Simulation summary

YFeO3 (P63cm, no. 185) by r2SCAN+U, for one domain at 0 K -> unsigned longitudinal piezoelectric modulus d in the c direction 0.1 pC/N
AlN (F-43m, no. 216) by r2SCAN, for one domain at 0 K -> unsigned longitudinal piezoelectric modulus d in the c direction 0.0 pC/N
Al4Si3N8 (P3m1, no. 156) by r2SCAN, for one domain at 0 K -> unsigned longitudinal piezoelectric modulus d in the c direction 3.4 pC/N
NaCuMgSiS4 (Pc, no. 7) by r2SCAN, for one domain at 0 K -> unsigned longitudinal piezoelectric modulus d in the c direction 11.0 pC/N
BN (P-6m2, no. 187) by r2SCAN, for one domain at 0 K -> unsigned longitudinal piezoelectric modulus d in the c direction 0.0 pC/N
wurtzite LaN by r2SCAN, for one domain at 0 K -> unsigned longitudinal piezoelectric modulus d in the c direction 82.7 pC/N
GaAlO3 (Cc, no. 9) by r2SCAN, for one domain at 0 K -> unsigned longitudinal piezoelectric modulus d in the c direction 1.6 pC/N
Al2Ti3Si2O13 (P31m, no. 157) by r2SCAN, for one domain at 0 K -> unsigned longitudinal piezoelectric modulus d in the c direction 1.5 pC/N
Gd2WO6 (P212121, no. 19) by r2SCAN, for one domain at 0 K -> unsigned longitudinal piezoelectric modulus d in the c direction 0.0 pC/N
CaMgMn2O4 (Pmn21, no. 31) by r2SCAN, for one domain at 0 K -> unsigned longitudinal piezoelectric modulus d in the c direction 30.9 pC/N
LaYGa2O6 (R3) by r2SCAN, for one domain at 0 K -> unsigned longitudinal piezoelectric modulus d in the c direction 15.7 pC/N
NaNbO3 (R3c) by PBEsol, for one domain at 0 K -> unsigned longitudinal piezoelectric modulus d in the c direction 16.0 pC/N
SrZnSiS4 (P31, no. 144) by r2SCAN+rVV10, for one domain at 0 K -> unsigned longitudinal piezoelectric modulus d in the c direction 1.0 pC/N
Al2Ti2SnGeSiO13 (P3, no. 143) by r2SCAN, for one domain at 0 K -> unsigned longitudinal piezoelectric modulus d in the c direction 0.8 pC/N
8H-SiC by r2SCAN, for one domain at 0 K -> unsigned longitudinal piezoelectric modulus d in the c direction 0.0 pC/N
LaGaAlN3 (Cc, no. 9) by r2SCAN, for one domain at 0 K -> unsigned longitudinal piezoelectric modulus d in the c direction 2.0 pC/N
Zn(NH2)F (Pna21) by r2SCAN, for one domain at 0 K -> unsigned longitudinal piezoelectric modulus d in the c direction 24.5 pC/N
Bi2FeGaO6 (R3, no. 146) by r2SCAN+U, for one domain at 0 K -> unsigned longitudinal piezoelectric modulus d in the c direction 17.8 pC/N
HfSnC6 (P63mc, no. 186) by r2SCAN, for one domain at 0 K -> unsigned longitudinal piezoelectric modulus d in the c direction 1.9 pC/N
ordered Mg0.75Cd0.25Te (P-4m2, no. 115) by r2SCAN+rVV10, for one domain at 0 K -> unsigned longitudinal piezoelectric modulus d in the c direction 0.0 pC/N
ZnHfN2 (Pmc21, no. 26) by PBEsol, for one domain at 0 K -> unsigned longitudinal piezoelectric modulus d in the c direction 29.4 pC/N
NaSnCl3 (R3c, no. 161) by r2SCAN, for one domain at 0 K -> unsigned longitudinal piezoelectric modulus d in the c direction 38.4 pC/N
HfGeC6 (P63mc, no. 186) by r2SCAN, for one domain at 0 K -> unsigned longitudinal piezoelectric modulus d in the c direction 0.1 pC/N
Ba2NbSbO6 (R3, no. 146) by r2SCAN, for one domain at 0 K -> unsigned longitudinal piezoelectric modulus d in the c direction 64.0 pC/N
orthorhombic MgSiN2 (Pna21, no. 33) by r2SCAN, for one domain at 0 K -> unsigned longitudinal piezoelectric modulus d in the c direction 5.9 pC/N
NaBaMgGaS4 (I-4, no. 82) by r2SCAN, for one domain at 0 K -> unsigned longitudinal piezoelectric modulus d in the c direction 0.0 pC/N
tetragonal PbTiO3 by r2SCAN, for one domain at 0 K -> unsigned longitudinal piezoelectric modulus d in the c direction 105.3 pC/N
AcAlN2 (P212121, no. 19) by r2SCAN, for one domain at 0 K -> unsigned longitudinal piezoelectric modulus d in the c direction 0.0 pC/N
Na2TiF6 (R3, no. 146) by r2SCAN, for one domain at 0 K -> unsigned longitudinal piezoelectric modulus d in the c direction 6.2 pC/N
Na4LiAgAl2F12 (R3, no. 146) by r2SCAN, for one domain at 0 K -> unsigned longitudinal piezoelectric modulus d in the c direction 25.8 pC/N
Mg2ZnS3 (Cmc21, no. 36) by r2SCAN, for one domain at 0 K -> unsigned longitudinal piezoelectric modulus d in the c direction 8.0 pC/N
ordered Sc0.5Al0.5N (Pna21, no. 33) by r2SCAN, for one domain at 0 K -> unsigned longitudinal piezoelectric modulus d in the c direction 47.5 pC/N